Simulation summary

Within DFT (PBEsol), a two-dimensional structure of Ge$_{2}$SSe is found to have an electron affinity of 3.38 eV. Within r2SCAN meta-GGA, a two-dimensional structure of In$_{6}$Se$_{5}$S (+1% uniaxial strain along a shortest lattice vector) is found to have an electron affinity of 4.36 eV. A two-dimensional structure of Hf$_{2}$ZrS$_{4}$Se$_{2}$ (+3.2% uniaxial strain along a shortest lattice vector, other dimensions held) was studied in r2SCAN meta-GGA, where its electron affinity equals 5.00 eV. Within DFT (PBE), a two-dimensional structure of InGaSe$_{2}$ (remark: doubtful) is found to have an electron affinity of 4.42 eV. Within DFT (PBEsol), a sheet of Mo4S6TeSe (+1.5% biaxial strain in its plane) (remark: doubtful) is found to have an electron affinity of 4.60 eV. Within r2SCAN meta-GGA, a two-dimensional structure of Sc$_{2}$SeTe$_{2}$ (+1% uniaxial strain in its plane, at right angles to a shortest lattice vector) is found to have an electron affinity of 4.66 eV. Within DFT (PBE), a two-dimensional structure of Mo$_{2}$SeS$_{3}$ (remark: doubtful) is found to have an electron affinity of 3.97 eV. A two-dimensional structure of GeO was studied in HSE06@PBE, where its electron affinity equals 2.69 eV. Within DFT (PBEsol), a two-dimensional structure of PbBi$_{2}$Te$_{4}$ is found to have an electron affinity of 4.42 eV. A two-dimensional structure of GeBi$_{2}$Se$_{2}$Te$_{2}$ (+1% uniaxial strain in its plane, at right angles to a shortest lattice vector) was studied in r2SCAN meta-GGA (remark: doubtful), where its electron affinity equals 4.50 eV. A two-dimensional structure of Hf$_{2}$TiSnS$_{8}$ (+0.5% uniaxial strain in its plane, at right angles to a shortest lattice vector) was studied in DFT (PBEsol), where its electron affinity equals 5.73 eV. A two-dimensional structure of HfS$_{3}$ (+1.6% biaxial strain in its plane) was studied in DFT (PBEsol), where its electron affinity equals 4.87 eV.